crystal	space group	system	method	DOS within ~0.2 eV of EF [states/eV per atom]
Pt2Pd5	C2/m, No. 12	(001)-oriented surface, 6.1 Å film	DFT (r2SCAN)	1.634